Simulation summary

## Co2CuSn (Fm-3m, cubic)
PBEsol results
calculated bandgap: 0.00 eV

## Pd6BiAs (R-3m), -0.75% uniaxial strain along [0001]
r2SCAN results
calculated bandgap: 0.00 eV

## C4H9PO4Se (Pc, monoclinic), at 4 GPa
HSE06+D3 results
calculated bandgap: 5.11 eV

## Cl2CrO2 (P2_1, monoclinic), at 0.5 GPa
HSE06+D3 results
calculated bandgap: 3.61 eV

## NiPdSi4Ti2 (Pm, monoclinic)
HSE06 results
calculated bandgap: 0.00 eV

## GaY4Zn3 (R-3m, rhombohedral), +3.6% [1-100] uniaxial strain, lateral dimensions fixed
PBEsol results
calculated bandgap: 0.00 eV

## alpha-Cl6W, at 4.5 GPa
HSE06+D3 results
calculated bandgap: 2.32 eV

## GaMn3Se8V (R3m, rhombohedral), biaxial ε∥ = +0.5%, (0001) plane
PBEsol+DMFT results
calculated bandgap: 0.00 eV

## CdS2Se3Zn4 (Imm2, orthorhombic), -3% (100) biaxial strain, out-of-plane dimension fixed
revTPSS results
calculated bandgap: 1.54 eV

## LaPd (Pnma)
PBEsol+SOC results
calculated bandgap: 0.00 eV

## Ba5N2SSe (Cm, monoclinic)
HSE06 results
calculated bandgap: 1.49 eV

## AsCMo3 (Cmcm, orthorhombic), biaxial ε∥ = +1%, (001) plane
LDA results
calculated bandgap: 0.00 eV